At the r²SCAN level, Co substituting for Si at the coincidence interface of B20 CoSi(001) with Ta-terminated WC-type TaN(0001) (1 antisite/1.54 nm², 8:21 surface-cell match, twist angle 0°, strain in TaN of -0.5% and -1.5%) (remark: not checked against measurements; an idealized interface, with no sites tried inside the TaN; the host has moments that may be an artifact; the interface was relaxed in a higher electronic state) shows an impurity segregation energy at the most favourable site with respect to a substitutional lattice site in bulk CoSi (negative = exothermic) of -1.20 eV.
At the r²SCAN level, S substituting for Si at the coincidence interface of B20 CoSi(001) with Ru(0001) (solute replaces Si, solute–interface distance 0.8 Å, concentration 1 atom per 0.96 nm², surface meshes matched 5:15, azimuthal rotation 11.6°, epitaxial strains in Ru of 2.5% and -1.4%) (remark: not checked against measurements; an idealized interface, with no sites tried inside the Ru; the host has moments that may be an artifact; the interface was relaxed in a higher electronic state; the solute relaxes over 1 Å off that site) shows a solute segregation energy, referenced to a substitutional site in bulk CoSi (negative values favour segregation) of -0.86 eV.
According to r²SCAN, substitutional C on the Si site at the CSL interface of B20-type CoSi(001) against O-terminated α-quartz SiO2(0001) (substitutional on Si (1.2 Å from the interface plane, one solute per 1.54 nm²), 8:7 commensurate cells, misorientation 0°, SiO2 strains 2.9% and 1.8%) (remark: not checked against measurements; an idealized interface, with no sites tried inside the SiO2; the partner has distorted; the host has moments that may be an artifact; the interface was relaxed in a higher electronic state) has a solute segregation energy, referenced to a substitutional site in bulk CoSi (negative values favour segregation) of -2.00 eV.
At the r2SCAN+rVV10 level, Si substituting for Co at the coincidence interface of B20 CoSi(001) with two sheets of graphene (substituting on the most compressed Co site, one antisite atom per 0.77 nm², matched at 4:15 surface cells, rotated by 15°, graphene strained by 0.8% and -3%) (remark: not checked against measurements; an idealized interface, with no sites tried inside the graphene; may not be fully relaxed; the host has moments that may be an artifact; the interface was relaxed in a higher electronic state; the antisite atom relaxes over 1 Å off that site) shows a solute segregation energy, referenced to a substitutional site in bulk CoSi (negative values favour segregation) of -1.88 eV.
According to r²SCAN, Cl substituting for Si at the coincidence interface of B20 CoSi(001) with Ti(0001) (substituting on the most compressed Si site, one solute atom per 1.15 nm², matched at 6:15 surface cells, rotated by 0°, Ti strained by 3.4% and -0.5%) (remark: not checked against measurements; an idealized interface, with no sites tried inside the Ti; the partner has distorted; a lower structure may exist; a lower, rearranged form isn't counted; the host has moments that may be an artifact; the interface was relaxed in a higher electronic state) has a solute segregation energy, referenced to a substitutional site in bulk CoSi (negative values favour segregation) of -0.26 eV.
At the r²SCAN level, P on the Co site at the coincidence interface between B20 CoSi(001) and Ti-terminated TiN(111) (substitutional on Co (0.9 Å from the interface plane, one solute per 1.15 nm²), 6:15 commensurate cells, misorientation 0°, TiN strains 1.5% and -2.4%) (remark: not checked against measurements; an idealized interface, with no sites tried inside the TiN; the host has moments that may be an artifact; the interface was relaxed in a higher electronic state) shows a solute segregation energy, referenced to a substitutional site in bulk CoSi (negative values favour segregation) of -3.08 eV.